Calculated properties

With transition-state theory with Eckart tunneling on PBE0-D3(BJ)//ωB97X-D3(BJ), we obtain for the gas-phase protolysis MoOCl4 + HI → MoOCl3I + HCl (remark: the same calculation in ωB97M-V missed its lab check on rates) a log10 of the bimolecular rate constant in cm³/(molecule·s) at 100 °C (high-pressure limit) of -19.5, a log10 of the bimolecular rate constant in cm³/(molecule·s) at 200 °C (high-pressure limit) of -18.1, a log10 of the bimolecular rate constant in cm³/(molecule·s) at 300 °C (high-pressure limit) of -17.2 and a log10 of the bimolecular rate constant in cm³/(molecule·s) at 400 °C (high-pressure limit) of -16.6.